wurtzite aluminum nitride, (Va_N–Sc_Al) defect complex, charge -1, spin 1, about Cs symmetry, nucleus: Al with 4 N at 1.86 to 1.90 Å, 5.3 Å from the atom with the most spin, mean of 2 alike by DD-PBE0 on HSE06 geometries (remark: the isotropic part lacks core polarization) -> ²⁷Al Fermi contact coupling A_iso 13.1 MHz, b(²⁷Al) = (A∥ − A_iso)/2 0.90 MHz
alpha-alumina [R-3c], Ni_Al center, charge -1, spin 1, about C3 symmetry, nucleus: Al with 6 O at 1.82 to 1.98 Å, 3.52 Å from the atom with the most spin, mean of 3 alike by PBEsol on HSE06 geometries (remark: the isotropic part lacks core polarization) -> ²⁷Al Fermi contact coupling A_iso 2.00 MHz, b(²⁷Al) = (A∥ − A_iso)/2 0.52 MHz
alpha-quartz silica [P3221], (S_O–Al_Si) defect complex, charge +2, spin 1/2, about C1 symmetry, nucleus: Al with 4 O at 1.66 to 1.92 Å and 1 Si at 2.62 Å, part of the defect, 3.57 Å from the atom with the most spin by DD-PBE0 on HSE06 geometries (remark: the isotropic part lacks core polarization) -> ²⁷Al Fermi contact coupling A_iso -1.23 MHz, b(²⁷Al) = (A∥ − A_iso)/2 0.50 MHz
beta-gallium oxide, (Mg_Ga–Al_Ga) defect complex, charge 0, spin 1/2, on the Ga site with 6 O at a mean 2.00 Å and the Ga site with 6 O at a mean 2.00 Å, about C1 symmetry, nucleus: Al with 6 O at 1.88 to 2.00 Å, part of the defect, 2.0 Å from the atom with the most spin by r2SCAN on HSE06 geometries (remark: the isotropic part lacks core polarization) -> ²⁷Al Fermi contact coupling A_iso -15.3 MHz, b(²⁷Al) = (A∥ − A_iso)/2 0.73 MHz
HfO2 [Pca21], Al on Hf's site next to a vacancy of O, charge +2, spin 1/2, on the O site with 4 Hf at a mean 2.18 Å, about C1 symmetry, nucleus: Al with 6 O at 1.92 to 1.96 Å, part of the defect, 1.93 Å from the atom with the most spin by DD-PBE0 on HSE06 geometries (remark: the electron may be partly the host's own; the isotropic part lacks core polarization) -> ²⁷Al Fermi contact coupling A_iso -26.2 MHz, b(²⁷Al) = (A∥ − A_iso)/2 0.94 MHz
hafnium silicate [I41/amd], (N_O–Al_Si) defect complex, charge +1, spin 1/2, about C1 symmetry, nucleus: Al with 3 O at 1.69 to 1.71 Å and 1 N at 1.94 Å, part of the defect, 1.94 Å from the atom with the most spin by r2SCAN on HSE06 geometries (remark: this charge is never the stable one; the isotropic part lacks core polarization) -> ²⁷Al Fermi contact coupling A_iso -21.6 MHz, b(²⁷Al) = (A∥ − A_iso)/2 0.40 MHz
alpha-quartz GeO2 [P3121], Al on Ge's site next to Y on Ge's site, charge -1, spin 1/2, about C1 symmetry, nucleus: Al with 4 O at 1.72 to 1.81 Å, part of the defect, 1.81 Å from the atom with the most spin by r2SCAN on HSE06 geometries (remark: the isotropic part lacks core polarization) -> ²⁷Al Fermi contact coupling A_iso -29.9 MHz, b(²⁷Al) = (A∥ − A_iso)/2 1.06 MHz
HfZrO4 [Pc], Al on Hf's site next to N on O's site, polar orthorhombic phase, Hf and Zr in alternate (001) planes, charge -1, spin 1/2, on the O site with 2 Hf and 1 Zr at a mean 2.11 Å, about C1 symmetry, nucleus: Al with 5 O at 1.91 to 2.06 Å and 1 N at 1.97 Å, part of the defect, 1.97 Å from the atom with the most spin by DD-PBE0 on HSE06 geometries (remark: this charge is never the stable one; the isotropic part lacks core polarization) -> ²⁷Al Fermi contact coupling A_iso -35.7 MHz, b(²⁷Al) = (A∥ − A_iso)/2 0.89 MHz